DFT-PBEsol predicts that C2Ge2Si3Ta [P3m1] (remark: without LO-TO splitting) has a maximum zone-center phonon frequency (no LO-TO splitting) of 761 cm-1.

HSE06@PBE gives O4SiSn [P21] a calculated bandgap of 4.28 eV.

PET-MAD-S 1.6+D3(BJ) (machine-learned potential) gives GaInSe2 [R3m] a min. optical phonon freq. at Γ (imag. as negative) of 45.41 cm-1.

PBE+U gives Na2MnTlF7 [Ima2] an average volume per atom of 15.4 Å^3/atom.